Calculated properties

compound & case & method & remark & result \\
\hline
Si(100)-(2×1), with one Cl on each dimer atom & reaction Cl* + Hf(NEtMe)4 → NEtMe* + HfCl(NEtMe)3 (Hf(NEtMe)4 = tetrakis(ethylmethylamido)hafnium), 1.18 nm² cell & r2SCAN+rVV10 & this method missed its lab check on barriers; a lower path may exist & transition-state energy relative to the separated reactants 0.59 eV \\
O-MoF$_{5}$*-bearing amorphous MoO$_{3}$ surface (4.1 OH per nm², representing native MoOx) formed by O-H* + MoF$_{6}$ → O-MoF$_{5}$* + HF & H2 adsorbed, simulation cell cross-section 1.46 nm² & transition-state theory on optB88-vdW//r2SCAN+rVV10 & not checked against measurements; one patch of a glass that a learned potential made; the precursor's own reaction is doubtful & Arrhenius activation energy of molecular desorption at 250 °C 0.02 eV; log10 of the rate coefficient for molecular desorption in s⁻¹ at 150 °C 12.2; log10 of the rate coefficient for molecular desorption in s⁻¹ at 250 °C 12.3; log10 of the rate coefficient for molecular desorption in s⁻¹ at 350 °C 12.3; log10 of the rate coefficient for molecular desorption in s⁻¹ at 450 °C 12.3 \\
0.50 ML O/W(110) in the (2×1) phase (3-fold hollow sites) & tetrakis(dimethylamido)hafnium adsorbed on a full inhibitor layer of aniline (bound by aniline → C6H6N* + ½ H2; 3.5 per nm²), less one molecule per cell,, 1.70 nm² slab cell, gas phase at 10 Pa & transition-state theory on r2SCAN+rVV10 & not checked against measurements; with estimated vibrations & log10 θ$_{mol}$,eq (fractional, non-reactive) at 250 °C -5.2 \\
bare Ru(10-10) & reaction MoCl5 → MoCl4* + Cl*, 0.92 nm² cell & r2SCAN+rVV10 & r2SCAN+rVV10's magnetism here may be an artefact & lower bound on ν$_{imag}$ of the transition state 92 cm^-1; ZPE(TS) − ZPE(separated reactants) 0.02 eV \\
amorphous Al$_{2}$O$_{3}$ with 7.2×10¹⁴ OH/cm² & reaction C11H19O2* + H2 → Hthd + H* at a full inhibitor layer of 2,2,6,6-tetramethyl-3,5-heptanedione (enol) (bound by Hthd + OH* → C11H19O2* + H2O; 1.8 per nm²), simulation cell cross-section 1.11 nm² & rev-vdW-DF2//r2SCAN+rVV10 & r2SCAN+rVV10 missed its lab check on layers' densities and losses; one patch of a glass that a learned potential made; the slab has a lower form & ΔE, separated reactants → adsorbed products 1.79 eV; overall reaction energy, separated reactants to separated products 2.27 eV; gaseous product desorption energy 0.47 eV \\
disordered RuO$_{2}$ on Ru(0001) with an OH density of 3.8 nm⁻² (ruthenium native-oxide model) & bis(ethylcyclopentadienyl)ruthenium adsorbed on a full inhibitor layer of aniline (bound by aniline + OH* → C6H6N* + H2O; 3.8 per nm²), simulation cell cross-section 1.57 nm² & r2SCAN+rVV10 & not checked against measurements; one patch of a glass that a learned potential made & molecular adsorption energy (negative if bound) -0.67 eV \\
β-Si$_{3}$N$_{4}$(0001) with a mixed termination of Si-H at 6.0 nm⁻² and NH at 6.0 nm⁻² & MoF6 adsorbed, simulation cell cross-section 1.50 nm² & r2SCAN+rVV10 & includes a rearrangement of the surface; the adsorbed molecule has a nearly broken bond & adsorption-induced dipole moment per cell, positive if its positive end points away from the surface -1.57 e Å; ZPVE contribution to the adsorption energy 0.09 eV; entropy change upon adsorption within the harmonic approximation, T = 250 °C, p = 1 bar -145 J/(mol K) \\
4H-SiC(0001), with one OH on each top Si atom & reaction O-H* + Mo(PhEt)2 → O-Mo(PhEt)(PhEt·H)* (Mo(PhEt)2 = bis(ethylbenzene)molybdenum), 0.98 nm² cell & HSE06-D3(BJ)//r2SCAN+rVV10 & r2SCAN+rVV10 missed its lab check on barriers; a lower path may exist; an electron probably moves on adsorption; crowded by its periodic images; on the hexagonally stacked one of this polytype's two terraces & ΔE‡ (from the adsorbed state) 2.59 eV \\
amorphous HfO$_{2}$ with 6.7×10¹⁴ OH/cm² & reaction O-H* + Hf(NMe2)4 → O-Hf(NMe2)3* + HNMe2 (Hf(NMe2)4 = tetrakis(dimethylamido)hafnium) at a full inhibitor layer of (3-aminopropyl)triethoxysilane (bound by APTES + H* → SiC7H18NO2* + C2H6O; 1.7 per nm²), 1.19 nm² slab cell, gas phase at 10 Pa & transition-state theory on optB88-vdW//r2SCAN+rVV10 & not checked against measurements; from a constrained structure, not a true saddle; one patch of a glass that a learned potential made; the true top may be higher; with estimated vibrations & log10(k/s⁻¹) from the adsorbed state at 250 °C -5.2 \\
AlN(0001), with NH2 on three in four of the top Al atoms and NH3 on the rest, carrying the product of N-H* + MoO2(acac)2 → N-MoO(OH)(acac)2* & reaction MoO(OH)(acac)2* + H2 → MoHO(OH)(acac)* + Hacac, simulation cell cross-section 1.00 nm² & optB88-vdW//r2SCAN+rVV10 & not checked against measurements; an unconfirmed saddle; the adsorbed and transition states count from slightly different forms of the surface; the polar slab has an unscreened field; the precursor's own reaction is doubtful; the saddle covers only part of the step & ΔE‡ (from the adsorbed state) 0.97 eV \\
α-cristobalite SiO2(101) with 4.9 single silanols per nm² & methoxo(methyl)bis(methylcyclopentadienyl)hafnium adsorbed, 1.63 nm² cell & optB88-vdW//r2SCAN+rVV10 & not checked against measurements & molecular adsorption energy (negative if bound) -1.31 eV \\
bare TiN(100) slab & reaction [C4H9S]* + TiCl4 → Cl* + [C4H9S]TiCl3* at a full inhibitor layer of butanethiol (bound by BuSH → C4H9S* + ½ H2; 5.6 per nm²), 1.78 nm² slab cell, gas phase at 10 Pa & transition-state theory on rev-vdW-DF2//r2SCAN+rVV10 & not checked against measurements; a higher saddle may lie on the way; from a constrained structure, not a true saddle; the reference layer relaxed to a lower form; the top may be a constrained point on the way into the layer; the top of the way in, as none of the reaction's own was located; with estimated vibrations & log10(k/s⁻¹) from the adsorbed state at 250 °C -17.2 \\
clean (111) surface of copper & bis(2,4-dimethylpentadienyl)ruthenium adsorbed, simulation cell cross-section 1.48 nm² & r2SCAN+rVV10 & - & adsorption-induced dipole moment per cell, positive if its positive end points away from the surface 0.85 e Å; Φ(with adsorbate) − Φ(without adsorbate) -1.04 eV; ZPVE contribution to the adsorption energy -0.05 eV; entropy change upon adsorption within the harmonic approximation, T = 250 °C, p = 1 bar -177 J/(mol K) \\
clean (110) surface of molybdenum & reaction MoO2Cl2 → MoO2Cl2* (between the inhibitors) at a full inhibitor layer of CF3C2H4SH (bound by CF3C2H4SH → C3H4SF3* + ½ H2; 5.9 per nm²), less one molecule per cell,, 1.54 nm² slab cell, gas phase at 10 Pa & transition-state theory on optB88-vdW//r2SCAN+rVV10 & not checked against measurements; from a constrained structure, not a true saddle; the reference layer relaxed to a lower form; the top may be a constrained point on the way into the layer; with estimated vibrations & Arrhenius activation energy of the surface reaction starting from the adsorbed state at 400 °C 0.68 eV; log10(k/s⁻¹) from the adsorbed state at 400 °C 7.1; log10 k$_{r}$ (reverse reaction, k$_{r}$ in s⁻¹) at 400 °C -6.9; log10 of the reactive sticking probability at 400 °C -6.5 \\
bare NiAl(110) slab & reaction Ru(tmm)(CO)3 → Ru(CO)3* + tmm* (Ru(tmm)(CO)3 = tricarbonyl(trimethylenemethane)ruthenium), simulation cell cross-section 0.92 nm² & r2SCAN+rVV10 & this method missed its lab check on barriers; a higher saddle may lie on the way; the saddle covers only part of the step; the saddle may be that of another motion & transition-state energy relative to the separated reactants -0.98 eV \\
hydroxylated hexagonal La2O3(0001), with 10.0 OH per nm² & reaction O-H* + Ru(EtCp)2 → O-Ru(EtCp)* + EtCpH (Ru(EtCp)2 = bis(ethylcyclopentadienyl)ruthenium) at a full inhibitor layer of butanethiol (bound by BuSH + OH* → C4H9S* + H2O; 5.8 per nm²), less one molecule per cell,, 1.20 nm² cell, gas at 10 Pa & transition-state theory on r2SCAN+rVV10 & not checked against measurements; from a constrained structure, not a true saddle; the final products' energy is unknown; the slab has a lower form; the surface has many forms, and lower ones may exist; with estimated vibrations & log10 of the net rate per site in s⁻¹ at 150 °C, ignoring competing reactions -76.6; log10 of the net rate per site in s⁻¹ at 250 °C, ignoring competing reactions -62.3; log10 of the net rate per site in s⁻¹ at 350 °C, ignoring competing reactions -52.5 \\
hydroxylated monoclinic ZrO2(-111), with 4.5 bridging OH per nm², carrying the product of O-H* + Ru(PhEt)(Et-chd) → O-Ru(PhEt)(Et-chd·H)* & reaction Ru(PhEt)(Et-chd·H)* + H2 → RuH(PhEt)* + Et-chd·H2, 1.33 nm² slab cell, gas phase at 10 Pa & transition-state theory on rev-vdW-DF2//r2SCAN+rVV10 & not checked against measurements; a lower path may exist; its electronic state is in doubt; the saddle may be that of another motion; with estimated vibrations & Arrhenius activation energy of the surface reaction starting from the adsorbed state at 250 °C 1.51 eV; log10(k/s⁻¹) from the adsorbed state at 250 °C -0.6; log10 k$_{r}$ (reverse reaction, k$_{r}$ in s⁻¹) at 250 °C -1.6; log10 of the reactive sticking probability at 250 °C -13.5 \\
Cu2O(100) with 5.6 bridging OH per nm² (a model of copper's native oxide) & bis(ethylcyclopentadienyl)ruthenium adsorbed on a full inhibitor layer of 3-hexyne (bound by hexyne + H* → C6H11*; 2.8 per nm²), less one molecule per cell,, 1.43 nm² cell & transition-state theory on rev-vdW-DF2//r2SCAN+rVV10 & not checked against measurements; with estimated vibrations & Arrhenius activation energy of molecular desorption at 250 °C 0.82 eV; log10 of the rate coefficient for molecular desorption in s⁻¹ at 150 °C 8.4; log10 of the rate coefficient for molecular desorption in s⁻¹ at 250 °C 10.3; log10 of the rate coefficient for molecular desorption in s⁻¹ at 350 °C 11.6 \\
clean Cu(111) compared with amorphous SiO$_{2}$ with an OH density of 4.1 nm⁻² & initial uptake of tetraisopropoxohafnium with no inhibitor, precursor pressure of 10 Pa & transition-state theory on r2SCAN+rVV10 (no better than guessing on published processes) & this method missed its lab check on sticking probabilities; first steps on ideal surfaces, not a film's selectivity; one patch of a glass that a learned potential made; the slab has a lower form; this approach missed its lab check on selectivity; uptake on Cu(111) may be too high & log10[uptake rate on Cu(111) / uptake rate on SiO$_{2}$] at 350 °C 0.0 \\